PBEsol+DMFT run on cubic perovskite BaMoO₃, K-for-Ba substitution (KBa), 1-in-8 replacement finished: largest lasting moment of a d shell in the paramagnet = 0.409 μB, largest instantaneous moment of a d shell = 1.756 μB
PBEsol+DMFT run on 211 MAX phase vanadium aluminium carbide, Se-for-C substitution (Se(C)), 1-in-8 replacement finished: largest lasting moment of a d shell in the paramagnet = 0.236 μB, largest instantaneous moment of a d shell = 1.842 μB
PBEsol+DMFT run on rhombohedral AuCoO₂ [R3̄m, #166], neutral Co vacancy (VCo), 28-atom host supercell finished: largest lasting moment of a d shell in the paramagnet = 0.107 μB, largest instantaneous moment of a d shell = 1.115 μB
PBEsol+DMFT run on chromium gallium carbide MAX phase, Au-for-Ga substitution (AuGa), 1-in-8 replacement finished: largest lasting moment of a d shell in the paramagnet = 0.344 μB, largest instantaneous moment of a d shell = 1.949 μB
PBEsol+DMFT run on monoclinic AlNbO4 [C2/m] finished: largest lasting moment of a d shell in the paramagnet = 0.042 μB, largest instantaneous moment of a d shell = 1.372 μB
PBEsol+DMFT run on cubic TaRu₂Fe [Fm3̄m, #225], (110) face, thickness t = 8.6 Å finished: largest lasting moment of a d shell in the paramagnet = 2.738 μB, largest instantaneous moment of a d shell = 2.920 μB
PBEsol+DMFT run on rhombohedral ZrTiV₂N₄ [R3m, #160] finished: largest lasting moment of a d shell in the paramagnet = 0.753 μB, largest instantaneous moment of a d shell = 1.925 μB
PBEsol+DMFT run on ZrTiSi [P4/nmm] finished: largest lasting moment of a d shell in the paramagnet = 0.294 μB, largest instantaneous moment of a d shell = 1.654 μB, mass enhancement of the quasiparticles = 1.232
PBEsol+DMFT run on trigonal manganese(II) fluorosulfate [P3̄, #147], neutral S vacancy (VS), 33-atom host supercell finished: largest lasting moment of a d shell in the paramagnet = 3.312 μB, largest instantaneous moment of a d shell = 3.489 μB
PBEsol+DMFT run on monoclinic HfMoPt₄Si₆ [Pm, #6], Al-for-Si substitution (AlSi) (next to 2 Hf, 2 Mo and 2 Pt), 1-in-12 replacement finished: largest lasting moment of a d shell in the paramagnet = 0.077 μB, largest instantaneous moment of a d shell = 1.688 μB
PBEsol+DMFT run on hexagonal Hf₂NiAsP [P6₃/mmc, #194] finished: largest lasting moment of a d shell in the paramagnet = 0.011 μB, largest instantaneous moment of a d shell = 0.965 μB, mass enhancement of the quasiparticles = 1.019
PBEsol+DMFT run on monoclinic Ta₂VO₆ [C2/m, #12], (010) face, thickness t = 5.6 Å finished: largest lasting moment of a d shell in the paramagnet = 2.943 μB, largest instantaneous moment of a d shell = 3.027 μB
PBEsol+DMFT run on tetragonal MnZnGa₂ [P4/mmm, #123] finished: largest lasting moment of a d shell in the paramagnet = 2.564 μB, largest instantaneous moment of a d shell = 2.939 μB
PBEsol+DMFT run on cubic Cs₂KCrBr₆ [Fm3̄m, #225] finished: largest lasting moment of a d shell in the paramagnet = 3.122 μB, largest instantaneous moment of a d shell = 3.296 μB
PBEsol+DMFT run on orthorhombic Hf₂ZrTiN₂ [Amm2, #38] finished: largest lasting moment of a d shell in the paramagnet = 0.070 μB, largest instantaneous moment of a d shell = 1.493 μB, mass enhancement of the quasiparticles = 1.050
PBEsol+DMFT run on Mg6VZnO8 [P4/mmm], Cl substituting for O (next to 2 Mg, 2 V and 2 Zn), 6.25% Cl finished: largest lasting moment of a d shell in the paramagnet = 2.903 μB, largest instantaneous moment of a d shell = 2.981 μB
PBEsol+DMFT run on V3CoNi2Si3 [P3m1], neutral Ni vacancy (next to 1 Si and 7 V), 36-atom cell finished: largest lasting moment of a d shell in the paramagnet = 1.510 μB, largest instantaneous moment of a d shell = 2.342 μB
PBEsol+DMFT run on hexagonal Mn₄GaC₂As [P6̄m2, #187], (112̄0) face, thickness t = 5.8 Å finished: largest lasting moment of a d shell in the paramagnet = 2.427 μB, largest instantaneous moment of a d shell = 2.887 μB
PBEsol+DMFT run on monoclinic Hf₇TiC₈ [C2/m, #12], Sc-for-Hf substitution (ScHf) (site 4 of 4), 14.3% Sc-doped finished: largest lasting moment of a d shell in the paramagnet = 0.039 μB, largest instantaneous moment of a d shell = 1.467 μB
PBEsol+DMFT run on LaMoO4 [C2/c] finished: largest lasting moment of a d shell in the paramagnet = 0.858 μB, largest instantaneous moment of a d shell = 1.644 μB, mass enhancement of the quasiparticles = 3.479
PBEsol+DMFT run on tetragonal FeRh₂S₄ [I4₁/amd, #141], Br-for-S substitution (BrS), 1-in-16 replacement finished: largest lasting moment of a d shell in the paramagnet = 1.425 μB, largest instantaneous moment of a d shell = 2.218 μB
PBEsol+DMFT run on trigonal molybdenum monophosphide [P3m1, #156] finished: largest lasting moment of a d shell in the paramagnet = 0.081 μB, largest instantaneous moment of a d shell = 1.720 μB
PBEsol+DMFT run on K2NiF4-type calcium orthosilicate [I4/mmm, #139], Mo-for-Si substitution (MoSi), 1-in-5 replacement finished: largest lasting moment of a d shell in the paramagnet = 1.762 μB, largest instantaneous moment of a d shell = 2.130 μB
PBEsol+DMFT run on tetragonal SrCuCrAs₂ [I4̄m2, #119] finished: largest lasting moment of a d shell in the paramagnet = 3.129 μB, largest instantaneous moment of a d shell = 3.492 μB